Task: estimate the r2SCAN meta-GGA result for CuGaSe₂ (#156) (T = 300 K).
Answer: frequency below which heat is carried (50%) 35 cm-1 and frequency below which heat is carried (90%) 89 cm-1

Task: estimate the HSE06 + SOC result for electrons in K₂O₂ (#64).
Answer: Seebeck coefficient at 600 K (doping 1e+18 per cm³) -661 μV/K, Seebeck coefficient at 600 K (doping 1e+19 per cm³) -463 μV/K, Seebeck coefficient at 600 K (doping 1e+20 per cm³) -268 μV/K and Seebeck coefficient at 600 K (doping 1e+21 per cm³) -96 μV/K

Q: What does r2SCAN meta-GGA give for Na₂HPO₄·H₂O (#2)?
A: The rms displacement along one axis at 298 K (Na) is 0.129 Å, the rms displacement along one axis at 298 K (H) is 0.166 Å, the rms displacement along one axis at 298 K (P) is 0.095 Å and the rms displacement along one axis at 298 K (O) is 0.123 Å.

Task: estimate the r2SCAN+U result for MnV₂O₄ (#88).
Answer: nearest neighbours (V–O) 2.00 Å and nearest neighbours (Mn–O) 2.04 Å